Crystal & Theory & Remark & Electronic dielectric constant & ε$_{static}$ \\
\hline
non-crystalline silicon calcium magnesium boron oxynitride (Ca/(Si+Ca+Mg+B) = 0.15, Mg/(Si+Ca+Mg+B) = 0.13, B/(Si+Ca+Mg+B) = 0.11, N/(N+O) = 0.45) & r2SCAN+rVV10 & a learned potential made the glass & 3.10 & 7.89 \\
amorphous Hf73Si27 oxynitride with 48% N & r2SCAN+rVV10 & a learned potential made the glass & 5.21 & 20.5 \\
non-crystalline Si$_{0.58}$Al$_{0.33}$B$_{0.09}$O$_{1.79}$ & r2SCAN+rVV10 & a learned potential made the glass & 2.31 & 4.88 \\
non-crystalline silicon boron oxynitride (B/(Si+B) = 0.27, N/(N+O) = 0.73) & r2SCAN+rVV10 & a learned potential made the glass & 3.46 & 6.64 \\
non-crystalline In$_{0.53}$Ge$_{0.28}$Ga$_{0.19}$O$_{1.64}$ & r2SCAN+rVV10 & a learned potential made the glass & 3.87 & 12.8 \\
non-crystalline HfZrO$_x$ (Hf:Zr = 87:13) & r2SCAN+rVV10 & a learned potential made the glass & 4.40 & 19.9 \\
non-crystalline In$_{0.65}$W$_{0.18}$Ge$_{0.11}$Si$_{0.06}$O$_{1.86}$ & r2SCAN+rVV10 & a learned potential made the glass & 3.90 & 14.5 \\
non-crystalline hafnium silicon oxynitride (Si/(Hf+Si) = 0.22, N/(N+O) = 0.5) & r2SCAN+rVV10 & a learned potential made the glass & 5.31 & 21.2 \\
non-crystalline Ge$_{0.22}$Sb$_{0.18}$Se$_{0.6}$ & r2SCAN+rVV10 & a learned potential made the glass & 8.65 & 17.0 \\
non-crystalline Ge$_{0.31}$Si$_{0.38}$Se$_{0.31}$ & r2SCAN+rVV10 & a learned potential made the glass & 12.8 & 16.5 \\
non-crystalline Si$_{0.69}$Al$_{0.31}$O$_{1.84}$ & r2SCAN+rVV10 & a learned potential made the glass; the cells have voids & 2.26 & 4.77 \\
non-crystalline Si$_{0.61}$B$_{0.3}$Zr$_{0.09}$O$_{1.85}$ & r2SCAN+rVV10 & a learned potential made the glass & 2.28 & 4.28 \\
non-crystalline Si$_{0.77}$K$_{0.23}$O$_{1.66}$ & r2SCAN+rVV10 & a learned potential made the glass & 2.15 & 5.25 \\
non-crystalline La$_{0.74}$Al$_{0.15}$Zr$_{0.06}$Hf$_{0.05}$O$_{1.55}$ & r2SCAN+rVV10 & a learned potential made the glass & 4.14 & 26.6 \\
non-crystalline In$_{0.95}$Zn$_{0.05}$O$_x$ & r2SCAN+rVV10 & a learned potential made the glass & 4.57 & 16.9 \\
amorphous B58Al42 oxide & r2SCAN+rVV10 & a learned potential made the glass & 2.43 & 5.46 \\
non-crystalline B$_{0.6}$Si$_{0.4}$O$_{1.7}$ & r2SCAN+rVV10 & a learned potential made the glass & 2.13 & 3.51 \\
non-crystalline Si$_{0.2}$Sb$_{0.43}$Te$_{0.37}$ & r2SCAN+rVV10 & a learned potential made the glass & 18.0 & 28.3 \\
non-crystalline B$_{0.55}$Ca$_{0.45}$O$_{1.28}$ & r2SCAN+rVV10 & a learned potential made the glass & 2.71 & 8.42 \\
non-crystalline silicon calcium oxynitride (Ca/(Si+Ca) = 0.34, N/(N+O) = 0.52) & r2SCAN+rVV10 & a learned potential made the glass & 3.38 & 9.78 \\
non-crystalline B$_{0.56}$Si$_{0.23}$Ca$_{0.21}$O$_{1.51}$ & r2SCAN+rVV10 & a learned potential made the glass; the cells have voids & 2.44 & 5.73 \\
non-crystalline Zr$_{0.6}$Sr$_{0.4}$O$_{1.6}$ & r2SCAN+rVV10 & a learned potential made the glass & 3.90 & 20.3 \\
amorphous Ge44Zr31Nb18Si7 oxide & r2SCAN+rVV10 & a learned potential made the glass & 3.61 & 11.9 \\
non-crystalline Ge–As–Te (20 at.% Ge, 30 at.% As and 50 at.% Te) & r2SCAN+rVV10 & a learned potential made the glass & 15.3 & 24.6 \\
non-crystalline Al$_{0.45}$Sr$_{0.33}$Hf$_{0.22}$O$_{1.45}$ & r2SCAN+rVV10 & a learned potential made the glass & 3.12 & 11.5 \\
non-crystalline Sn$_{0.31}$In$_{0.3}$Ga$_{0.22}$W$_{0.17}$O$_{1.91}$ & r2SCAN+rVV10 & a learned potential made the glass & 4.07 & 14.5 \\
glassy Si–La–O (30.5 at.% Si, 3.4 at.% La and 66.1 at.% O) & r2SCAN+rVV10 & a learned potential made the glass; the cells have voids & 2.35 & 5.58 \\
amorphous Al56Si44 oxynitride with 44% N & r2SCAN+rVV10 & a learned potential made the glass & 3.29 & 8.21 \\
non-crystalline Zn$_{0.48}$Mg$_{0.3}$In$_{0.12}$Ga$_{0.1}$O$_{1.11}$ & r2SCAN+rVV10 & a learned potential made the glass & 3.79 & 11.8 \\
amorphous Si37Y34Hf29 oxide & r2SCAN+rVV10 & a learned potential made the glass & 3.36 & 13.5 \\
non-crystalline Ti$_{0.45}$Zn$_{0.31}$Ba$_{0.15}$Ta$_{0.09}$O$_{1.59}$ & r2SCAN+rVV10 & a learned potential made the glass & 4.41 & 20.8 \\
non-crystalline Si$_{0.74}$Ba$_{0.26}$O$_{1.74}$ & r2SCAN+rVV10 & a learned potential made the glass & 2.50 & 7.16 \\